| Formula | System | Functional | Remark | Result |
|---|---|---|---|---|
| fcc Ir(100) with 0.25 ML of Ir adatoms on random lattice sites | average of 2 samples, 118 Å² surface supercell | PBEsol + Boltzmann transport | the same calculation in r2SCAN missed its lab check | diffuse scattering fraction 1 - p (0 for specular scattering) 0.712; Δρ·d per surface, thick-film limit 5.23 μΩ cm nm |
| Al-terminated θ-CuAl2(001) with 8.3 O atoms per nm², deposited at random and annealed | average of 2 samples, 144 Å² surface supercell | LAK + Boltzmann transport | the same calculation in r2SCAN missed its lab check on pure metals | diffuse scattering fraction 1 - p (0 for specular scattering) 0.713; Δρ·d per surface, thick-film limit 14.42 μΩ cm nm |
| H adatom on Si-terminated CoSi2(100) (fluorite structure), one per surface cell | 113 Å² surface supercell | r²SCAN + Boltzmann transport | this method missed its lab check on pure metals; the bare face reconstructs in this cell | diffuse scattering fraction 1 - p (0 for specular scattering) 0.546; Δρ·d per surface, thick-film limit 8.94 μΩ cm nm; cross section for diffuse scattering per defect -9.9 Å²; resistivity-thickness product increment from surface defects, per unit areal density (1 nm⁻²), referenced to the clean surface -1.62 μΩ cm nm |
| fcc Rh(100) surface with one Ta adatom per surface cell | 116 Å² surface supercell | LAK + Boltzmann transport | the same calculation in r2SCAN missed its lab check | diffuse scattering fraction 1 - p (0 for specular scattering) 0.570; Δρ·d per surface, thick-film limit 3.76 μΩ cm nm; cross section for diffuse scattering per defect 15.1 Å²; resistivity-thickness product increment from surface defects, per unit areal density (1 nm⁻²), referenced to the clean surface 0.99 μΩ cm nm |
| C1 (fluorite) AuAl2(110) with one Cl* adsorbate per cell | 153 Å² surface supercell | r²SCAN + Boltzmann transport | this method missed its lab check on pure metals; the bare face reconstructs in this cell | diffuse scattering fraction 1 - p (0 for specular scattering) 0.384; ⟨Δρ·d⟩ per surface, average over current directions, thick film 6.82 μΩ cm nm; thickness-normalised excess resistivity Δρ·d for one surface of a thick film, current in the [1-10] direction 5.10 μΩ cm nm; thickness-normalised excess resistivity Δρ·d for one surface of a thick film, current in the [001] direction 8.48 μΩ cm nm; cross section for diffuse scattering per defect 15.3 Å²; resistivity-thickness product increment from surface defects, per unit areal density (1 nm⁻²), referenced to the clean surface 2.71 μΩ cm nm |
| fcc Cu(110) surface with one F adatom per surface cell | 108 Å² surface supercell | PBEsol + Boltzmann transport | the same calculation in r2SCAN missed its lab check | diffuse scattering fraction 1 - p (0 for specular scattering) 0.192; ⟨Δρ·d⟩ per surface, average over current directions, thick film 2.51 μΩ cm nm; thickness-normalised excess resistivity Δρ·d for one surface of a thick film, current in the [1-10] direction 1.73 μΩ cm nm; thickness-normalised excess resistivity Δρ·d for one surface of a thick film, current in the [001] direction 3.30 μΩ cm nm; cross section for diffuse scattering per defect 8.6 Å²; resistivity-thickness product increment from surface defects, per unit areal density (1 nm⁻²), referenced to the clean surface 1.13 μΩ cm nm |
| Al-terminated L12 Al3Sc(211) with a flat, clean surface | primitive surface cell | r²SCAN + Boltzmann transport | this method missed its lab check on pure metals | diffuse scattering fraction 1 - p (0 for specular scattering) 0.643; ⟨Δρ·d⟩ per surface, average over current directions, thick film 15.34 μΩ cm nm; thickness-normalised excess resistivity Δρ·d for one surface of a thick film, current in the [01-1] direction 12.23 μΩ cm nm; thickness-normalised excess resistivity Δρ·d for one surface of a thick film, current in the [1-1-1] direction 18.42 μΩ cm nm; diffuse scattering fraction 1 - p before relaxation (0 for specular scattering) 0.671; dρ/d(1/t) per surface in the thick-film limit for specularity parameter p = 0 23.84 μΩ cm nm |
| N-adsorbed bcc W(110), 1 N atom per simulation cell | 114 Å² surface supercell | PBEsol + Boltzmann transport | the same calculation in r2SCAN missed its lab check | diffuse scattering fraction 1 - p (0 for specular scattering) 0.353; ⟨Δρ·d⟩ per surface, average over current directions, thick film 4.73 μΩ cm nm; thickness-normalised excess resistivity Δρ·d for one surface of a thick film, current in the [001] direction 5.55 μΩ cm nm; thickness-normalised excess resistivity Δρ·d for one surface of a thick film, current in the [1-10] direction 3.92 μΩ cm nm; cross section for diffuse scattering per defect 33.3 Å²; resistivity-thickness product increment from surface defects, per unit areal density (1 nm⁻²), referenced to the clean surface 4.47 μΩ cm nm |
| C54 TiSi2(001) with one adsorbed Ta atom per cell | 157 Å² surface cell, with a the shortest axis and c the longest | PBEsol + Boltzmann transport | the same calculation in r2SCAN missed its lab check on pure metals; the bare face reconstructs in this cell; includes a change of the whole surface's reconstruction | diffuse scattering fraction 1 - p (0 for specular scattering) 0.771; ⟨Δρ·d⟩ per surface, average over current directions, thick film 12.72 μΩ cm nm; thickness-normalised excess resistivity Δρ·d for one surface of a thick film, current in the [100] direction 14.12 μΩ cm nm; thickness-normalised excess resistivity Δρ·d for one surface of a thick film, current in the [010] direction 11.32 μΩ cm nm; cross section for diffuse scattering per defect 82.6 Å²; resistivity-thickness product increment from surface defects, per unit areal density (1 nm⁻²), referenced to the clean surface 13.62 μΩ cm nm |
| Co/Si-terminated B20 CoSi(100) with a flat, clean surface | termination whose top layer sits 0.87 Å above the next (Co/Si) layer, primitive surface unit cell | LAK + Boltzmann transport | the same calculation in r2SCAN missed its lab check on pure metals; leaves out conduction by topological surface states | diffuse scattering fraction 1 - p (0 for specular scattering) 0.151; ⟨Δρ·d⟩ per surface, average over current directions, thick film 35.31 μΩ cm nm; Δρ·t per surface in the large-thickness limit (current along the higher-conductivity of two perpendicular in-plane axes) 32.52 μΩ cm nm; Δρ·d per surface (thick-film limit, current along the higher-resistivity of two orthogonal in-plane axes) 38.10 μΩ cm nm; diffuse scattering fraction 1 - p before relaxation (0 for specular scattering) 0.146; dρ/d(1/t) per surface in the thick-film limit for specularity parameter p = 0 233.33 μΩ cm nm |
| I4/mmm Pt2Si(112) under a thin melt-quenched TiN layer | 44×10¹⁴ atoms/cm² in the layer, 2-sample average, 137 Å² lateral cell | r²SCAN + Boltzmann transport | this method missed its lab check on pure metals; a learned potential made the layer; so thin a layer can crystallize, which makes the result depend on the cell | diffuse scattering fraction 1 - p (0 for specular scattering) 0.957; ⟨Δρ·d⟩ per surface, average over current directions, thick film 28.70 μΩ cm nm; thickness-normalised excess resistivity Δρ·d for one surface of a thick film, current in the [11-1] direction 25.82 μΩ cm nm; thickness-normalised excess resistivity Δρ·d for one surface of a thick film, current in the [1-10] direction 31.51 μΩ cm nm |
| CsCl-type RhAl(110) with an ordered adlayer of one H atom per primitive surface cell | 1×1 lateral periodicity | r²SCAN + Boltzmann transport | this method missed its lab check on pure metals; the layer's order was imposed; the layer has no moiré or disorder to scatter from | diffuse scattering fraction 1 - p (0 for specular scattering) 0.103; ⟨Δρ·d⟩ per surface, average over current directions, thick film 2.90 μΩ cm nm; thickness-normalised excess resistivity Δρ·d for one surface of a thick film, current in the [001] direction 1.44 μΩ cm nm; thickness-normalised excess resistivity Δρ·d for one surface of a thick film, current in the [1-10] direction 4.42 μΩ cm nm |
| CsCl-type NiAl(110) with one adsorbed Cl atom per cell | 93 Å² surface cell | LAK + Boltzmann transport | the same calculation in r2SCAN missed its lab check on pure metals | diffuse scattering fraction 1 - p (0 for specular scattering) 0.440; ⟨Δρ·d⟩ per surface, average over current directions, thick film 6.12 μΩ cm nm; thickness-normalised excess resistivity Δρ·d for one surface of a thick film, current in the [001] direction 5.10 μΩ cm nm; thickness-normalised excess resistivity Δρ·d for one surface of a thick film, current in the [1-10] direction 7.13 μΩ cm nm; cross section for diffuse scattering per defect 19.8 Å²; resistivity-thickness product increment from surface defects, per unit areal density (1 nm⁻²), referenced to the clean surface 2.76 μΩ cm nm |
| L12 Al3Lu(111) roughened by 0.5 monolayer of its own atoms on random lattice sites | average of 2 samples, 120 Å² surface supercell | LAK + Boltzmann transport | the same calculation in r2SCAN missed its lab check on pure metals | diffuse scattering fraction 1 - p (0 for specular scattering) 0.864; Δρ·d per surface, thick-film limit 19.10 μΩ cm nm |
| bcc Mo(211) with 8.2 F atoms per nm², deposited at random and annealed | mean of 2 samples, 146 Å² surface cell | PBEsol + Boltzmann transport | the same calculation in r2SCAN missed its lab check | diffuse scattering fraction 1 - p (0 for specular scattering) 0.605; ⟨Δρ·d⟩ per surface, average over current directions, thick film 6.74 μΩ cm nm; thickness-normalised excess resistivity Δρ·d for one surface of a thick film, current in the [1-1-1] direction 6.01 μΩ cm nm; thickness-normalised excess resistivity Δρ·d for one surface of a thick film, current in the [01-1] direction 7.46 μΩ cm nm |
| Pd/Si-terminated Fe2P-type Pd2Si(0001) with one adsorbed H atom per cell | cut with its top layer 1.75 Å above the next (Pd/Si) layer, termination variant 1, 145 Å² surface cell | PBEsol + Boltzmann transport | the same calculation in r2SCAN missed its lab check on pure metals | diffuse scattering fraction 1 - p (0 for specular scattering) 0.226; Δρ·d per surface, thick-film limit 11.71 μΩ cm nm; cross section for diffuse scattering per defect 23.9 Å²; resistivity-thickness product increment from surface defects, per unit areal density (1 nm⁻²), referenced to the clean surface 12.38 μΩ cm nm |
| Al-terminated C15 Al2La(100) with a flat, clean surface | 1×1 lateral periodicity | r²SCAN + Boltzmann transport | this method missed its lab check on pure metals | diffuse scattering fraction 1 - p (0 for specular scattering) 0.414; ⟨Δρ·d⟩ per surface, average over current directions, thick film 12.95 μΩ cm nm; Δρ·t per surface in the large-thickness limit (current along the higher-conductivity of two perpendicular in-plane axes) 12.56 μΩ cm nm; Δρ·d per surface (thick-film limit, current along the higher-resistivity of two orthogonal in-plane axes) 13.34 μΩ cm nm; diffuse scattering fraction 1 - p before relaxation (0 for specular scattering) 0.327; dρ/d(1/t) per surface in the thick-film limit for specularity parameter p = 0 31.26 μΩ cm nm |
| NiSi(010) (MnP structure type) covered by a thin melt-quenched Al2O3 overlayer | 48×10¹⁴ atoms/cm² in the layer, 2-sample average, 114 Å² lateral cell | PBEsol + Boltzmann transport | the same calculation in r2SCAN missed its lab check on pure metals; a learned potential made the layer | diffuse scattering fraction 1 - p (0 for specular scattering) 0.906; ⟨Δρ·d⟩ per surface, average over current directions, thick film 19.70 μΩ cm nm; thickness-normalised excess resistivity Δρ·d for one surface of a thick film, current in the [100] direction 15.43 μΩ cm nm; thickness-normalised excess resistivity Δρ·d for one surface of a thick film, current in the [001] direction 23.97 μΩ cm nm |
| atomically smooth, adsorbate-free Hf-terminated Hf2Si(101) with the CuAl2 structure | cleavage plane chosen to leave the surface layer 0.38 Å above the adjacent (Si) layer, primitive (1×1) cell | PBEsol+SOC + Boltzmann transport | the same calculation in r2SCAN missed its lab check on pure metals | diffuse scattering fraction 1 - p (0 for specular scattering) 0.632; ⟨Δρ·d⟩ per surface, average over current directions, thick film 36.72 μΩ cm nm; thickness-normalised excess resistivity Δρ·d for one surface of a thick film, current in the [010] direction 26.40 μΩ cm nm; thickness-normalised excess resistivity Δρ·d for one surface of a thick film, current in the [10-1] direction 47.26 μΩ cm nm; diffuse scattering fraction 1 - p before relaxation (0 for specular scattering) 0.642; dρ/d(1/t) per surface in the thick-film limit for specularity parameter p = 0 58.05 μΩ cm nm |
| P-3m1 Pt2Al3(01-12) with a flat, clean surface | 1×1 lateral periodicity | PBEsol + Boltzmann transport | the same calculation in r2SCAN missed its lab check on pure metals | diffuse scattering fraction 1 - p (0 for specular scattering) 0.507; ⟨Δρ·d⟩ per surface, average over current directions, thick film 14.48 μΩ cm nm; thickness-normalised excess resistivity Δρ·d for one surface of a thick film, current in the [2-1-10] direction 3.16 μΩ cm nm; thickness-normalised excess resistivity Δρ·d for one surface of a thick film, current in the [01-1-1] direction 25.71 μΩ cm nm; diffuse scattering fraction 1 - p before relaxation (0 for specular scattering) 0.495; dρ/d(1/t) per surface in the thick-film limit for specularity parameter p = 0 28.58 μΩ cm nm |
| I4/mmm Pt2Si(112) with one adsorbed Cl atom per cell | 137 Å² surface supercell | PBEsol+SOC + Boltzmann transport | the same calculation in r2SCAN missed its lab check on pure metals | diffuse scattering fraction 1 - p (0 for specular scattering) 0.871; ⟨Δρ·d⟩ per surface, average over current directions, thick film 27.13 μΩ cm nm; thickness-normalised excess resistivity Δρ·d for one surface of a thick film, current in the [11-1] direction 23.42 μΩ cm nm; thickness-normalised excess resistivity Δρ·d for one surface of a thick film, current in the [1-10] direction 30.86 μΩ cm nm; cross section for diffuse scattering per defect 7.9 Å²; resistivity-thickness product increment from surface defects, per unit areal density (1 nm⁻²), referenced to the clean surface 2.47 μΩ cm nm |
| D022 Al3Hf(112) with one adsorbed N atom per cell | 116 Å² surface supercell | LAK + Boltzmann transport | the same calculation in r2SCAN missed its lab check on pure metals | diffuse scattering fraction 1 - p (0 for specular scattering) 0.907; ⟨Δρ·d⟩ per surface, average over current directions, thick film 23.99 μΩ cm nm; thickness-normalised excess resistivity Δρ·d for one surface of a thick film, current in the [11-1] direction 29.60 μΩ cm nm; thickness-normalised excess resistivity Δρ·d for one surface of a thick film, current in the [1-10] direction 18.39 μΩ cm nm; cross section for diffuse scattering per defect 22.1 Å²; resistivity-thickness product increment from surface defects, per unit areal density (1 nm⁻²), referenced to the clean surface 5.83 μΩ cm nm |